Simulation summary

1. aqueous oxidation of the SiF-Si back bond at a corner site of an H-capped Si10 cluster modelling silicon (111), by HO2⁻, 3 additional explicit water molecules, 1 M etchant, stepwise oxidation: PBE0-D3(BJ)/SMD//B3LYP-D4 (remark: this method missed its lab check) ΔG‡(25 °C, largest rise from reactants or any earlier minimum, incl. off-path) 48.4 kJ/mol, log10 of the Eyring rate constant per bond (s⁻¹) at 25 °C and 1 M etchant 4.3
2. In_Si in CoSi2(110) (Co/Si-terminated, site depth 1.9 Å): RPBE on rescaled rev-vdW-DF2 geometries (remark: the same calculation in rev-vdW-DF2 missed its lab check on pure metals) E_form(In_Si) with respect to InH3(g) − 3/2 H2(g) and solid Si 0.27 eV, segregation energy relative to the equivalent site 3.8 Å below the surface (negative if this site is favored) 0.02 eV
3. Ru(CO)4 adsorbed on the CO-precovered Al-terminated RuAl(100) surface (7.4 CO/nm²), supercell area of 1.07 nm²: RPBE//rev-vdW-DF2 (remark: the same calculation in rev-vdW-DF2 missed its lab check on clean surfaces; an adsorbed state may be short-lived) E_ad (negative = bound) -0.21 eV
4. Ir(MeCp)(COD)/H2 process for thermal ALD of Ir on Ir(100), doses: 10 Pa for 2 s then 100 Pa for 10 s, with 5 s purges, cod: 1,5-cyclooctadiene: a mean-field microkinetic model on optB88-vdW//rev-vdW-DF2 (worse than guessing on published processes) (remark: this model missed its lab check; the model has no sink for the precursor's carbon, so any that stays limits growth) low-temperature edge of the ALD window for temperatures scanned from 50 to 400 °C 250 °C
5. bcc Mo Σ13(431)[-111] symmetric tilt GB with Ni solute, substitutional at Mo site, 0.99 solute atoms/nm²: LAK + Landauer transport (remark: the same calculation in r2SCAN missed its lab check on pure metals' clean boundaries; may not be converged) segregation-induced change in GB specific resistance 0.044 fΩ m², area-specific resistance 0.906 fΩ m², mean probability of electron backscattering at the interface 50.8 %, Landauer–Büttiker conductance per unit area 0.5607 ×10¹⁵ S/m²
6. rhombohedral NbLiO3 (space group #161), niobium-site erbium: HSE (remark: the host's gap is unsure; 4f levels left out) (0/2-) level relative to the valence band maximum 1.60 eV, (0/2-) level's depth below the conduction band minimum 3.53 eV
7. second intermediate in the aqueous cleavage of the Si-Si bond of SiH(OSiH3)(SiH3)-SiH3 (a cluster model of silicon's native oxide) by water (helped by H3PO4), 3 further explicit waters, etchant at 1 mol/L, associative path; at this point: with the bond broken and a new group on the center: B3LYP-D4/C-PCM Si–Si(leaving group) distance 3.962 angstrom
8. amorphous Ga-Zn oxide (Ga:Zn = 5:1), Ga atom (bonded to 5 O at 1.86 to 2.17 Å), defect-free, quenched sample 5: LAK on r2SCAN geometries (remark: such values missed their lab check; a learned potential made the glass) ⁷¹Ga quadrupolar coupling constant C_Q -19.2 MHz
9. surface Ni(PF3)4 splitting into Ni(PF3)3 and PF3, all adsorbed, on Ni/Si-terminated NiSi(111) precovered with 5.2 Cl per nm², supercell area of 1.54 nm²: RPBE//rev-vdW-DF2 (remark: the barrier may be too high, as the path starts above the reactants' lowest state; the layer rearranges into a higher form than its reference, and a lower one may exist; the search may have missed a lower arrangement of the layer; the clean surface was searched harder than the layer) transition-state energy relative to that on the clean surface, both referenced to the gas phase 0.18 eV
10. homogeneous gas reaction in which PtH(CH3)(CO)2 and AlH3 swap ligands to yield PtH2(CO)2 and AlH2(CH3): PW6B95-D3(BJ)//ωB97X-D3(BJ) (remark: not checked against measurements) Δ_rH(298 K) -52.3 kJ/mol
11. gaseous SiHFBr2, name: dibromofluorosilane: G0W0@ωB97X-D3(BJ)//ωB97X-D3(BJ) vertical ionization energy from occupied level 1 (counted from the HOMO, degenerate levels as one) 11.2 eV, vertical ionization energy from occupied level 2 (counted from the HOMO, degenerate levels as one) 11.6 eV, vertical ionization energy from occupied level 3 (counted from the HOMO, degenerate levels as one) 12.1 eV, vertical ionization energy from occupied level 4 (counted from the HOMO, degenerate levels as one) 13.4 eV, vertical ionization energy from occupied level 5 (counted from the HOMO, degenerate levels as one) 13.7 eV, vertical ionization energy from occupied level 6 (counted from the HOMO, degenerate levels as one) 16.3 eV
12. gaseous Ru(O)H, name: hydridooxoruthenium: binary-encounter-Bethe (BEB) theory on Hartree-Fock orbitals with an ωB97M-V threshold (remark: not checked against measurements) ionization rate constant K_iz for Maxwellian electrons at T_e = 2 eV 2.8e-16 m³/s, ionization rate constant K_iz for Maxwellian electrons at T_e = 3 eV 1.9e-15 m³/s, ionization rate constant K_iz for Maxwellian electrons at T_e = 5 eV 1.1e-14 m³/s, ionization rate constant K_iz for Maxwellian electrons at T_e = 10 eV 5.2e-14 m³/s
13. bare Ta(110), surface Ta atom (bonded to H and 10 Ta, and to Si of the adsorbate; 0.1 Å above the adsorbate-free surface's top heavy atom; one of 2 alike) beside the adsorbed product of the step SiH2Cl2 → SiH2Cl* + Cl*, coverage 0.81 per nm²: PBEsol ΔSCF on r2SCAN+rVV10 geometries (remark: its lab check passed, but had no case like this; the product may have lower forms) Ta 4f7/2 core-level binding energy relative to E_F (calibrated against one experimental peak) 21.82 eV, tantalum 4f7/2 core-electron binding energy shift (ΔCEBE) from the same level in the substrate 0.25 eV
14. HfC (space group #225), vacancy-mediated migration of lanthanum, substituting for Hf, as a complex with a vacant Hf site: RPBE on r2SCAN geometries (remark: not checked against measurements; an upper bound; a lower path may be missing; activation energies built on it missed their lab check) barrier to long-range 3D migration 4.59 eV, E_saddle,max (solute hops) − E_min (solute–vacancy pair) 4.59 eV
15. amorphous InGaZnO4 quenched at 270 K/ps, In atom (neighbours O at 2.08, 2.09, 2.12, 2.20 and 2.33 Å; nearest metal Zn at 2.94 Å; 7.58 Å from the defect) at an O vacancy holding one H (charge 0; as H on metal; the missing O was bonded to 2 In and 2 Zn; nearest metals Zn at 1.7 Å, Zn at 1.8 Å, Ga at 2.7 Å, In at 2.7 Å and Ga at 3.3 Å): HSE06 on r2SCAN geometries (remark: not checked against measurements; a learned potential made the glass; it may ionize in a larger cell; this method's Ga and In couplings were 30 to 70% too small in two measured radicals; the isotropic part lacks core polarization; this form is never the stable one in HSE06) A_iso(¹¹⁵In) 69.3 MHz, principal hyperfine parameter A_ii of ¹¹⁵In (smallest in magnitude) 68.3 MHz, intermediate-magnitude principal value of the ¹¹⁵In hyperfine tensor 68.4 MHz, ¹¹⁵In hyperfine coupling tensor principal component (largest in magnitude) 71.2 MHz
16. Si2N2O (space group Cmc21), vanadium (V, which isn't a vacancy) on Si's site, charge -1, spin 1, about C1 symmetry, nucleus: V with 1 O at 1.81 Å and 3 N at 1.92 to 1.95 Å, part of the defect and with the most spin: DD-PBE0 on HSE06 geometries (remark: transition-metal guests' couplings missed their lab check; the orbital term is left out, and may be large) isotropic part of the ⁵¹V A tensor -103 MHz, b(⁵¹V) (A_∥ = a + 2b) -28.2 MHz
17. (101) surface of α-cristobalite SiO2 with 4.9 Q³ silanols/nm², band of the Si-O stretch of O bonded to Si and Y (the lower in wavenumber of 2 such; one mode per cell) at the reacting site after the step Y-O-H* + HfCl4 → Y-O-HfCl3* + HCl (earlier: YCp3 binds at O-H and loses Cp as CpH, then H2O replaces the grafted group's Cp with OH, releasing CpH (twice)), 1.6 nm² surface cell: GGA-PBEsol (remark: another conformer than in r2SCAN+rVV10; one OH had gained or lost an atom beforehand, which the equation doesn't show; the product may have lower forms) average interatomic distance in the bonds that stretch 1.596 angstrom
18. substrate-free film with 6 layers of cations cut parallel to (-201) from a theta-phase Al2O3 crystal (C2/m), indexing cell 11.8 × 2.9 × 5.6 Å, surface cell 2×1, H2O coverage per face: 2 per 41 Å²: r2SCAN+rVV10 (remark: not checked against measurements) cation interlayer distance d_1,2, counted from the surface and averaged over the two sides of the slab 1.808 angstrom, cation interlayer distance d_2,3, counted from the surface and averaged over the two sides of the slab 2.771 angstrom, cation interlayer distance d_3,4, counted from the surface and averaged over the two sides of the slab 1.758 angstrom
19. neutral aqueous hydrolysis of TaO(OH)2–OTaO(OH)2 (a cluster mimicking Ta2O5) at the Ta–O bond, no extra explicit waters, [etchant] = 1 mol/L, by hydrolysis: LC-ωPBE-D3(BJ)/SMD//B3LYP-D4 (remark: this method missed its lab check; the change with temperature is unreliable; the metal has fewer neighbors than in many solids, so may react far more easily than its film; the metal may hold too few waters; ωB97M-V's barriers on metals are below measured ones; forms with a further bridge, which can be much lower, were left out) common logarithm of the transition-state theory (TST) rate per bond per second in pure water at 80 °C 5.5, common logarithm of the transition-state theory (TST) rate per bond per second in pure water at 160 °C 6.7
20. monolayer Al2SSe2 in the α-In2Se3 structure with atomic sequence Se–Al–S–Al–Se from bottom to top, fixed-lattice homogeneous switching: DFT-LDA (remark: not checked against measurements) ΔE_sw 122.72 meV per 5-atom cell
21. amorphous Si3N4 at surface coverages of 4.3 nm⁻² for NH2 and 4.3 nm⁻² for NH, band of the antisymmetric N-H stretch of weakly hydrogen-bonded NH2 bonded to Si (one mode per cell) at the reacting site after the step N-H* + HfCl4 → N-HfCl3* + HCl, 1.2 nm² surface cell: r2SCAN+rVV10 (remark: such values missed their lab check in r2SCAN+rVV10; one small patch, and a learned potential made the glass; the product may have lower forms) harmonic frequency 3576 1/cm, harmonic band position after H → D exchange 2636 1/cm
22. HfO2 (space group #29), hydrogen interstitial defect next to oxygen-site nitrogen, charge +1, spin 1/2, on the O site with 3 Hf at a mean 2.10 Å, about C1 symmetry, nucleus: Hf with 6 O at 2.05 to 2.20 Å, 1 N at 2.13 Å and 1 H at 2.56 Å, 2.13 Å from the atom with the most spin: r2SCAN on HSE06 geometries (remark: this charge is never the stable one; the electron may be partly the host's own; the isotropic part lacks core polarization) ¹⁷⁷Hf isotropic hyperfine parameter a_iso -17.6 MHz, ¹⁷⁷Hf dipolar HFC A_dip (A∥ = A_iso + 2A_dip) 1.48 MHz
23. interstitial H near the interface of Si2N2O on Si(001), 0.8 Å into the amorphous Si2N2O from interface 1, bonded to 1 Si at charge +1, bonded to 1 Si at charge -1, Fermi level at the VBM of Si, against H2 molecules: r²SCAN (remark: one site in one model; not checked against measurements) formation energy of the -1 charge state 0.95 eV
24. anatase TiO2, oxygen-site nitrogen next to oxygen-site nitrogen, charge +1, spin 1/2, about Cs symmetry, nucleus: Ti with 5 O at 1.93 to 2.01 Å and 1 N at 2.05 Å, 2.05 Å from the atom with the most spin: PBEsol on HSE06 geometries (remark: hardly checked against measurements for such a metal; this charge is never the stable one; the orbital term is left out, and may be large) axial component of the ⁴⁷Ti hyperfine tensor, (A∥ − a_iso)/2 2.72 MHz
25. hexagonal La2O3(0001) with no adsorbed species, reaction La(acnac)* + Hacnac(g) → La(acnac)2* + H* (on O) (acnac = 4-iminopent-2-en-2-olate) at a top La atom (originally bonded to 6 O), 1.20 nm² supercell: RPBE//r2SCAN+rVV10 (remark: not checked against measurements; crowded by its periodic images) reaction energy of ligand uptake 0.10 eV
26. an N dangling bond (backed by three Ga) with S in place of the N near the interface of SiO2 on the polar faces of Al0.25Ga0.75N, 1.1 Å into the Al0.25Ga0.75N from interface 2, the N face, (000-1), of Al0.25Ga0.75N against SiO2: HSE (remark: one site in one model) net spin moment of the cell at charge +1 1 μB, shortest bond length of the S atom, to Ga, charge state +1 2.244 angstrom, atomic charge of S in the intrinsic atomic orbital basis, charge state +1 0.00 e, largest Hirshfeld atomic magnetic moment, on O, in charge state +1 0.56 μB
27. reaction Rh(C2H4)(Cp)* → Rh(C2H4)* + (Cp)* on Rh(100): rev-vdW-DF2 (remark: this method puts whole depositions too far uphill; a bond is so stretched that an adsorbate may be little more than its pieces; a pose with a barely broken bond is lower) ΔE_rxn (species adsorbed separately) -0.30 eV
28. hydroxylated m-ZrO2(-111) at a bridging OH coverage of 4.5 nm⁻², W atom (bonded to 6 F, and to 2 O of the surface) of intact adsorbed WF6, coverage = 0.75/nm2: r2SCAN ΔSCF on r2SCAN+rVV10 geometries (remark: not checked against measurements; a bond of the surface opens; less sure, as electrons probably drifted into a level that the hole pulls down; less sure for a transition metal in a compound) ΔE_B(W 4f7/2) relative to W bound to 6 F in WF6(g) -3.86 eV, final-state contribution to the W 4f7/2 core-level shift relative to W bonded to 6 F in gas-phase WF6 -2.25 eV
29. 4H-SiC (space group #186), vacant silicon site next to silicon-site magnesium, kk configuration on Si sites, total magnetic moment 0 μ_B for q = 0 and 1 μ_B for q = -1, metastable configuration for q = 0: HISS (remark: the same atoms are lower as another defect; may be a broken-symmetry spin state; this method missed its lab check) (0/1-) level relative to the valence band maximum 0.88 eV, (0/1-) level's depth below the conduction band minimum 2.81 eV
30. cubic Y2O3 (space group #206), vacant oxygen site next to oxygen-site carbon, minimum-energy geometry along the jump path: HSE (remark: a rival form or path lies close; not checked against measurements) Ω_rel for q = -2 with E_F at the valence-band maximum 11.7 Å3, ΔV_rel (q = -2, E_F = E_C) 2.4 Å3
31. Mo2C (space group Pbcn), Rh migration by the vacancy mechanism, on Mo's site, paired with a vacancy of Mo, axes a < c < b: r²SCAN (remark: this method missed its lab check) extrinsic diffusion activation energy (fixed vacancy concentration) 2.33 eV
32. surface reaction Si3H8(a) → SiH3SiH2SiH2(a) + H(a) on the Si termination of TaSi2(10-12) in the presence of 11.8 preadsorbed Si atoms per nm², supercell area of 1.53 nm²: RPBE//rev-vdW-DF2 E_TS − E(separately adsorbed products) 1.77 eV, transition-state energy relative to the gas-phase reactant 0.92 eV